Within rev-vdW-DF2, substitutional In on the Se site in freestanding 2H-MoSe2 monolayer (remark: such values missed their lab check) is found to have a trap level Et − Ev (1+/0) of 0.41 eV, a donor ionization energy (1+/0) of 1.09 eV, a CTL (+1/0) w.r.t. vacuum of -5.13 eV, an acceptor ionization energy (0/1-) of 1.28 eV, a trap depth Ec − Et (0/1-) of 0.21 eV and a CTL (0/-1) w.r.t. vacuum of -4.25 eV.
Within r2SCAN on r2SCAN+rVV10 geometries, reacted SF4 (split into F2S (on Si) and 2 × F (on Si)) on Si(100)-(2×1):H with H–Si–Si–H dimers (surface coverage 0.85 nm⁻²) (remark: other products may be lower) is found to have a change in vacuum level on adsorption (after minus before) of 0.53 eV.